one-shot HSE06 on r2SCAN+rVV10 orbitals and geometries gives a free-standing (-111) slab of monoclinic (P21/c) HfO<sub>2</sub> with 6 cation layers (bare slab, 1 Mg_Hf + 1 V_O per 44 Å² cell, Mg in the middle layers) (remark: not checked against measurements; the k-mesh can miss a band edge) an ionization potential (IP) at the face with the higher vacuum level of 7.60 eV, an ionization energy of the surface with the lower vacuum level of 7.39 eV, an E<sub>vac</sub> − E<sub>CBM</sub> at the surface with the higher vacuum level of 2.86 eV, an electron affinity (EA) on the lower-vacuum-level side of 2.66 eV and a calculated band gap (counting any surface states) of 4.7 eV.
PBE0-D3(BJ)/SMD//B3LYP-D4 predicts that the cleavage of the Si-N bond in Si(NH<sub>2</sub>)<sub>2</sub>F-NHSiH<sub>3</sub> (Si3N4 cluster model) by aqueous HF in the presence of acetic acid (associative reaction path, 1 M etchant as a preformed complex, 3 added explicit waters) (remark: this method missed its lab check) has a Gibbs free energy of TS5 (H transfer) relative to the separated reactants at 25 °C of -80.6 kJ mol⁻¹, a free-energy difference at 25 °C (fifth intermediate, an adduct, minus separated reactants) of -97.2 kJ mol⁻¹, a G<sub>rel</sub> of the 6th TS (Si–N bond scission, T = 25 °C, zero at separated reactants) of -73.2 kJ mol⁻¹ and a G<sub>rel</sub> of the product complex (25 °C, reference: infinitely separated reactants) of -94.3 kJ mol⁻¹.
HISS + transition-state theory with r2SCAN prefactors predicts that oxygen vacancy in amorphous In–Zn–O (In:Zn = 1:1) (model 7 (162 atoms/cell)) (remark: a learned potential made the glass; not checked against measurements; corrected for the glass's own relaxation) has an Arrhenius activation energy of the defect diffusivity (q = +2, 100–400 °C) of 1.51 eV and a log10 of the diffusion prefactor in cm²/s (charge +2, 100 to 400 °C) of -1.8.
transition-state theory on r2SCAN+rVV10 predicts that tetrakis(dimethylamido)titanium adsorbed on a full inhibitor layer of butanethiol (bound by BuSH → C4H9S* + ½ H2; 5.7 per nm²), less one molecule per cell, on bare Ru(0001) (1.57 nm² cell, gas at 10 Pa) (remark: not checked against measurements; with estimated vibrations) has a log10(equilibrium coverage) of the molecularly adsorbed species at 250 °C, as a fraction of sites and with reactions neglected of -9.6.
r2SCAN on r2SCAN+rVV10 geometries gives a surface O atom (bonded to H and Si, and to Al of the adsorbate; 0.1 Å below the adsorbate-free surface's top heavy atom) beside reacted AlCl (turned into AlClHO (with OH from the slab, on O and Si)) on α-cristobalite SiO2(101) with 4.9 single silanols per nm² (coverage 0.61 per nm²) (remark: other products may be lower) a ground-state QTAIM charge of O of -1.52 e and a Q<sub>Bader</sub> of O (final state, incl. core-hole charge) of -1.07 e.
ωB97M-V//r2SCAN+rVV10 gives the reaction Hf* + 4 F* + 4 SiCl4(g) → Hf vacancy + HfCl4(g) + 4 SiFCl3(g) at a top Hf atom (originally bonded to 6 F) on non-crystalline HfOF<sub>2</sub> (1.39 nm² supercell) (remark: r2SCAN+rVV10 missed its lab check on which materials etch; one site of one small amorphous model) an overall reaction energy, normalized per atom removed of 1.73 eV.
RPBE gives F in an interstitial site at the Al<sub>3</sub>Sc(111)–Ru(0001) coincidence boundary (one impurity atom per 0.87 nm², near-coincidence match of 3:13 surface cells, in-plane rotation 16.1°, misfit accommodated by straining the ruthenium 2.7% and 2.7%) (remark: the same calculation in r2SCAN missed its lab check; an idealized interface, with no sites tried inside the Ru; the conductor would break within itself first) a solute-induced change in the work of separation per solute atom in the Rice-Wang model, solute on the Ru side after fracture (negative = embrittling) of -0.42 eV.
LC-ωPBE-D3(BJ)/SMD//B3LYP-D4 predicts that aqueous-phase scission of the silicon–carbon bond in Si(NH<sub>2</sub>)<sub>3</sub>-CH<sub>2</sub>SiH<sub>3</sub> (a molecular model for SiCN) by HF (3 additional explicit water molecules, 1 M etchant, associative mechanism) (remark: this method missed its lab check) has a G<sub>rel</sub> of the product complex (25 °C, reference: infinitely separated reactants) of -127.1 kJ mol⁻¹.
LAK on r2SCAN geometries predicts that an O atom (bonded to 1 In, 1 Ga and 1 Zn; 2.55 Å from the defect) at an O vacancy (charge +2; the missing O was bonded to 3 In and 1 Zn; nearest metals In at 2.4 Å, In at 2.4 Å, In at 2.4 Å, Zn at 2.9 Å and In at 3.2 Å) in amorphous In-Ga-Zn-O (In:Ga:Zn = 3:1:2) (remark: such values missed their lab check; a learned potential made the glass) has an oxygen-17 quadrupolar coupling C_Q of 4.95 MHz.
transition-state theory on HSE06-D3(BJ)//r2SCAN+rVV10 with a ωB97M-V cluster correction predicts that the etch step (*Si)(*SiH)2SiH + HCl(g) → (*Si)(*SiH)SiHCl + *SiH2 (HCl breaking the Si-Si chain bond) on H-covered Si(110) with one adatom bound to each topmost Si (cell area 1.25 nm²) (remark: r2SCAN+rVV10 missed its lab check on barriers) has a log₁₀[r(1 Torr, 25 °C)/s⁻¹] for reaction from the gas phase (r per free site) of -28.0, a log₁₀[r(1 Torr, 250 °C)/s⁻¹] for reaction from the gas phase (r per free site) of -14.5, a log₁₀[r(1 Torr, 600 °C)/s⁻¹] for reaction from the gas phase (r per free site) of -7.2 and a common logarithm of the rate coefficient in s⁻¹ for crossing the barrier from the adsorbed state at 25 °C of -21.1.
PBE0-D3(BJ) gives the gas-phase reaction ZrF2Cl2 → ZrF2Cl + Cl a Zr-Cl bond length to the leaving ligand in the reactant of 2.332 Å, a total Wiberg-Mayer bond index to the leaving ligand of 1.01, a reciprocal of the compliance constant of the bond that breaks of 244 N/m, a q<sub>Bader</sub>(leaving ligand) in the reactant of -0.62 e and an electronic bond dissociation energy without fragment relaxation of 512 kJ mol⁻¹.
optB88-vdW//rev-vdW-DF2 gives SiI<sub>3</sub>OH on a tetragonal MoSi<sub>2</sub>(110) surface terminated by both Mo and Si atoms (remark: the same calculation in rev-vdW-DF2 missed its lab check on binding energies) a ΔG<sub>ads</sub> (harmonic approximation, 200 °C, 10 Pa) of -1.61 eV, a ΔG<sub>ads</sub> (harmonic approximation, 300 °C, 10 Pa) of -1.32 eV and a ΔG<sub>ads</sub> (harmonic approximation, 400 °C, 10 Pa) of -1.04 eV.
DFT (r2SCAN) predicts that fcc iridium (111) surface with one adsorbed titanium atom per cell (slab cell with in-plane area A = 102 Å^2) (remark: not checked against measurements) has a share of surface-reflected electrons that conserve k∥ of 0.67 and an electron interband reflection coefficient of 0.45.
transition-state theory on r2SCAN+rVV10 gives one Cl2 molecule in amorphous carbon-doped silicon oxide (SiCOH) with a methyl/Si molar ratio of two thirds (represented by Si<sub>27</sub>C<sub>18</sub>O<sub>45</sub>H<sub>54</sub>) (diffusion bottleneck in a single cell, its center 1.74 Å from the closest atom of the guest-free glass, closest contact d(Cl–H) = 2.47 Å) (remark: not checked against measurements; the glass is a bond-switching model; for the intact gas, which may also react with the glass; what the saddle joins is unconfirmed; a lower path may be missing; the top is approximate, as no saddle converged; uncertain by an order of magnitude or more; a real film may be far more permeable) a decadic logarithm of the gas permeability coefficient in mol·m⁻¹·s⁻¹·Pa⁻¹ for that cell at infinite dilution and 200 °C of -19.5 and a decadic logarithm of the gas permeability coefficient in mol·m⁻¹·s⁻¹·Pa⁻¹ for that cell at infinite dilution and 400 °C of -18.2.
binary-encounter-Bethe (BEB) theory on Hartree-Fock orbitals with an ωB97M-V threshold predicts that gaseous SnS2 (name: tin disulfide) (remark: not checked against measurements) has a Maxwellian-averaged ionization rate coefficient at an electron temperature of 2 eV of 5.5e-16 m³/s, a Maxwellian-averaged ionization rate coefficient at an electron temperature of 3 eV of 4.1e-15 m³/s, a Maxwellian-averaged ionization rate coefficient at an electron temperature of 5 eV of 2.3e-14 m³/s and a Maxwellian-averaged ionization rate coefficient at an electron temperature of 10 eV of 1e-13 m³/s.
B2GP-PLYP-D3(BJ)//ωB97X-D3(BJ) predicts that the ionizing electron collision that splits a free CrCl molecule to give Cl + Cr⁺ + 2e (remark: not checked against measurements) has a thermodynamic energy threshold E<sub>thr</sub> at 0 K of 10.61 eV.
RPBE gives half-Heusler MgNiSb (F-43m, cubic) (remark: not checked against measurements) a total EPC strength λ of 0.282, a transport lambda from the Eliashberg transport spectral function, 2∫α²_trF(ω)/ω dω of 0.271 and an Allen-Dynes logarithmic average phonon frequency of 15.9 meV.
DFT (r2SCAN) gives Ag<sub>Zn</sub> in ZnO (remark: the spin is unsure) a number of unpaired spins in charge state 0 of 1 and a number of unpaired spins in charge state -1 of 0.0.
B3LYP-D4/C-PCM predicts that the intermediate in the aqueous cleavage of the Y-O bond of YF2(H2O)-OY(OH)2(H2O) (a cluster model of Y2O3) by HCl (3 further explicit waters, etchant at 1 mol/L, its parts already together, a path on which the metal first binds the new group; at this point: with the bond whole and a new group other than water on the metal) has an Y–O distance to the leaving group of 2.274 Å, a new-bond length d(Y–Cl) of 2.690 Å and an angle between the newly formed bond and the leaving-group bond of 167 °.
r2SCAN-D4//ωB97X-D3(BJ) gives the gas-phase dissociation ScCl2(SH) → ScCl2 + SH (remark: not checked against measurements) a BDE at 0 K of 4.02 eV.
ωB97X-D3(BJ) gives gaseous InMe2(OSiH3)⁻ (doublet, anion of: dimethyl(siloxo)indium) a zero-point vibrational energy of 2.667 eV.
r2SCAN with HSE06 band edges predicts that N<sub>i</sub> in HfO<sub>2</sub> (Pca2<sub>1</sub>, orthorhombic) (remark: a lower state may be missing; the host's gap may be too narrow) has a transition level ε(+1/0) measured from the VBM of 2.01 eV, a transition level ε(+1/0) measured down from the CBM of 4.07 eV, a transition level ε(0/-1) measured from the VBM of 2.65 eV, a transition level ε(0/-1) measured down from the CBM of 3.43 eV, a transition level ε(-1/-3) measured from the VBM of 3.38 eV and a transition level ε(-1/-3) measured down from the CBM of 2.70 eV.
rev-vdW-DF2 predicts that the reaction Mo((CH3)3CN)(N(CH3)2)* → Mo((CH3)3CN)* + N(CH3)2* on Mo/N-terminated β-Mo2N(001) (remark: this method puts whole depositions too far uphill; the program warned about an electronic state) has a reaction energy relative to isolated adsorbed species, without coadsorbate interactions of 1.15 eV.
TASK on r2SCAN geometries gives SnO2 (P42/mnm) with Zr on 3.12% of the Sn sites (8.6×10²⁰ cm⁻³) (periodic array of neutral dopants, at the undoped r2SCAN lattice, no spin-orbit coupling) (remark: the same calculation in HSE06 missed its lab check) a calculated change in E<sub>g</sub> with doping (host-like valence edge to host-like conduction edge) of 0.140 eV.
DFT-PBEsol predicts that polar orthorhombic (Pca2_1) HfO<sub>2</sub>, Y on 3.12% of cation sites, Gd on 3.12% of cation sites, compensating O vacancies on 1.56% of O sites (fully relaxed, single Hf<sub>30</sub>YGdO<sub>63</sub> SQS) (remark: not checked against measurements) has an average high-frequency dielectric constant ε<sub>∞</sub> of 5.08.
r2SCAN ΔSCF predicts that the nearest metal to an H on metal at an O vacancy holding one H (charge +1) in amorphous In-Ga-Zn oxide (In:Ga:Zn = 3:1:1) (remark: not checked against measurements; a learned potential made the glass; without the cell's charged background, about 0.2 eV higher per unit of positive charge) has a ΔE<sub>B</sub>(Ga 2p) relative to the Ga average in the defect-free film (mean of 4 sites where the atom is Ga) of 0.18 eV, a lowest shift in Ga 2p core-electron binding energy (ΔCEBE) among 4 gallium sites, measured from the gallium mean in the defect-free film of -0.06 eV and a ΔBE(Ga 2p) relative to the Ga mean in the defect-free film (max of 4 Ga sites) of 0.46 eV.
PBE0-D3(BJ) gives the gas-phase reaction GeH4 → GeH3 + H a Ge-H bond length to the leaving ligand in the reactant of 1.525 Å, a total Wiberg-Mayer bond index to the leaving ligand of 0.98, a reciprocal of the compliance constant of the bond that breaks of 272 N/m, a q<sub>Bader</sub>(leaving ligand) in the reactant of -0.34 e and an electronic bond dissociation energy without fragment relaxation of 361 kJ mol⁻¹.
r2SCAN with semicore states gives an O atom (bonded to 1 Ga and 2 Zn at 1.82 to 1.90 Å) in low-density a-InGaZnO<sub>4</sub> (ρ = 5.53 g/cm³) (sample 6, generated by quenching, no defect introduced) (remark: such values missed their lab check; a learned potential made the glass) an oxygen-17 quadrupolar coupling C_Q of 4.12 MHz.
ωB97M-V//ωB97X-D3(BJ) gives gaseous SnF(OH) (name: fluoro(hydroxo)tin) a Sn 5p character of the added electron's orbital in the geometry-optimised anion of 88 %, an O 2p character of the added electron's orbital in the geometry-optimised anion of 6 % and a √⟨r²⟩ of the excess-electron orbital at the anion's equilibrium structure of 2.2 Å.
transition-state theory on HSE06-D3(BJ)//r2SCAN+rVV10 gives the reaction OH* + EtOH → OEt* + H2O (EtOH = ethanol) on a-TiO<sub>2</sub> slab with 4.1 surface OH per nm² (1.46 nm² supercell, gas pressure 10 Pa) (remark: r2SCAN+rVV10 missed its lab check on sticking probabilities; a lower path may exist; one patch of a glass that a learned potential made; the saddle may be that of another motion) an activation energy of the reaction from the adsorbed state, from the local Arrhenius slope at 250 °C of 0.67 eV, a log10 of the first-order rate constant for reaction of the adsorbed species, in s⁻¹, at 250 °C of 7.5, a log10 of the rate constant of the reverse reaction in s⁻¹ at 250 °C of 12.7 and a log10 of the reactive sticking coefficient at 250 °C of -1.9.
hybrid DFT (HSE06) predicts that Mo<sub>i</sub> in B-Nb<sub>2</sub>O<sub>5</sub> (C2/c, monoclinic) (remark: a lower state may be missing; the guest may have taken a host atom's site; less sure for a partly filled d or f shell; the host's gap is unsure; this method missed its lab check) has a transition level ε(+5/+3) measured from the VBM of 2.76 eV and a transition level ε(+5/+3) measured down from the CBM of 1.41 eV.
DFT (r2SCAN) predicts that interstitial C in cubic Y2O3 (Ia-3) (remark: the spin is unsure; a lower state may be missing) has a number of unpaired spins in charge state +4 of 0.0, a number of unpaired spins in charge state +3 of 1, a number of unpaired spins in charge state +2 of 0.0, a number of unpaired spins in charge state +1 of 1, a number of unpaired spins in charge state 0 of 2 and a number of unpaired spins in charge state -1 of 1.